Computed values

crystal & system & theory & remark & ionization potential [eV] \\
\hline
PtO2 & freestanding sheet & vdW-DF-C09 & - & 7.11 \\
GaSe & sheet, two layers, turned 180°, Se over Ga & HSE06@PBE & - & 5.88 \\
WSeTe & freestanding sheet, 2L, θ = 180°, Te-over-hollow registry & optB88-vdW & doubtful & 5.56 \\
MoS2 & freestanding sheet, 2L, θ = 180°, S-over-hollow registry & PBE+D3(BJ) & - & 5.43 \\